Computed values

| Formula | Space group | Theory | Bulk modulus B0 [GPa] | lab value |
|---|---|---|---|---|
| Hf3NbSi4As4 | Pmma | r2SCAN | 138 | - |
| HfSb | P213, No. 198 | r2SCAN | 117 | - |
| MgIn8 | Immm, No. 71 | r2SCAN+rVV10 | 47 | - |
| ScTaAl2 | I4/mmm, No. 139 | r2SCAN | 120 | - |
| Ti2CoAl3 | Pmm2, No. 25 | r2SCAN | 126 | - |
| Fe8TiO14 | R3 | r2SCAN+U | 203 | - |
| Sc2Hf3MoN6 | C2/m, No. 12 | r2SCAN | 263 | - |
| ScRh3Au2 | P-3m1, No. 164 | r2SCAN | 180 | - |
| cubic perovskite BaNbO3 | Pm-3m, No. 221 | r2SCAN | 185 | - |
| Mg5Rh2Pt4Sn | P4/mmm, No. 123 | PBEsol | 136 | - |
| Cs4Mg3H10 | I4/mmm, No. 139 | r2SCAN+rVV10 | 27 | - |
| Zr2TaRe3 | R-3m, No. 166 | r2SCAN | 238 | - |
| ordered Mg0.2Zn0.8S | Pmn21, No. 31 | r2SCAN | 76 | - |
| TaSe2 | P-3, No. 147 | r2SCAN+rVV10 | 42 | TaSe2 (phase not stated): bulk modulus = 44 GPa |
| Be3BPON4 | P21, No. 4 | r2SCAN+rVV10 | 258 | - |
| Ni6IrCu | Cmmm, No. 65 | r2SCAN | 221 | - |